Simulation summary

monoclinic hafnium oxide (#14), defect pair of La on the Hf site and La on the Hf site, charge -1, spin 1/2, about C1 symmetry, nucleus: Hf with 7 O at 2.06 to 2.20 Å, 2.16 Å from the atom with the most spin by HSE (remark: this charge is never the stable one; the isotropic part lacks core polarization) → ¹⁷⁷Hf principal hyperfine coupling constant (smallest in magnitude) -17.7 MHz, hafnium-177 hyperfine interaction tensor eigenvalue with the middle absolute value -19.0 MHz, ¹⁷⁷Hf HFC principal value A_ii (greatest in magnitude) -20.5 MHz
HfZrO4 (Pc), Al on Zr's site next to Ta on Hf's site, polar orthorhombic phase, Hf and Zr in alternate (001) planes, charge -1, spin 1/2, about C1 symmetry, nucleus: Hf with 7 O at 2.09 to 2.32 Å, 3.42 Å from the atom with the most spin by HSE (remark: hardly checked against measurements for such a metal; the isotropic part lacks core polarization) → ¹⁷⁷Hf principal hyperfine coupling constant (smallest in magnitude) 9.68 MHz, hafnium-177 hyperfine interaction tensor eigenvalue with the middle absolute value 11.0 MHz, ¹⁷⁷Hf HFC principal value A_ii (greatest in magnitude) 11.4 MHz